Simulation summary

CO2 (P4_2/mnm, #136) (at p = 1.5 GPa) was studied in HSE06+D3, where its calculated band gap equals 8.4 eV.
RbCN (R3m, #160) was studied in DFT-PBEsol, where its hole effective mass (harmonic mean over directions) equals 2.419 mₑ.